{"formula": "SnPbGe2Se4", "sg": "Pm", "xc": "rVV10", "remark": "doubtful: the cell and its end members may not have kept one structure", "energy of mixing from SnGeSe2 and PbGeSe2 in the Pmn21 structure [meV/atom]": 8.524}